Simulation summary

According to PW91, Al$_2$In$_3$BN$_6$ (P31m, no. 157) has an effective mass of electrons of 0.14 mₑ.